DFT results

barium silver titanium oxide Ba₄AgTi₃O₁₂ (Im3̄m, no. 229) / r2SCAN / optical absorption per unit volume of a small spherical particle in water between 400 and 700 nm 6.1 μm²/μm³ / optical absorption per unit volume of a small spherical particle in water between 700 and 1350 nm 20 μm²/μm³
intermetallic PtIn₆Bi₂ (P6̄2m, no. 189) / r²SCAN+rVV10 / optical absorption per unit volume of a small spherical particle in water between 400 and 700 nm 9.9 μm²/μm³ / optical absorption per unit volume of a small spherical particle in water between 700 and 1350 nm 2.6 μm²/μm³